Computed values

We ran HSE06 on Mn2Fe3 (space group #12) (remark: doubtful) and found that its average volume per atom is 14.2 A^3/atom.
When AuCu (space group #198) is calculated with HSE12, the calculated band gap E_g is 0.00 eV.